formula & space group & case & method & calculated band gap Eg [eV] \\
\hline
ScAl2N3 & I-4m2 & -1.5% uniaxial strain parallel to [100] & RS-DDH & 3.82 \\